First-principles data

Ti3Ta2C4 (C2/m, No. 12), face: (3 1 -2), rich: C by PBEsol → surface energy of the most stable (31−2) termination in the C-rich limit 2.21 J/m², work function Φ of the lowest-energy (31−2) surface termination at the C-rich limit 4.00 eV